{"formula": "ordered Al0.5Ga0.5SbO4", "sg": "P2", "case": "-1% biaxial strain in the (001) plane", "xc": "r2SCAN", "longest distance from O to its first shell of neighbours [Å]": 2.051, "strain normal to the (001) plane [%]": 0.707}